First-principles data

crystal	space group	case	theory	remark	result
cubic boron arsenide	-	(1 1 0) facet, 10.1 Å thin film	DFT (PBE)	-	electron affinity 4.75 eV
GaTeCl	Pnnm	nanosheet, 2 layers thick	PBE+D3(BJ)	-	mean electron mass 0.32 electron masses
Ba4TiSn3O12	Im-3m	-	DFT (PBEsol)	doubtful	hole mass (harmonic mean over directions) 1.045 m_e
SnBiSbTe4	R3m	sheet, 1 layer	HSE03	doubtful	ionization potential 5.17 eV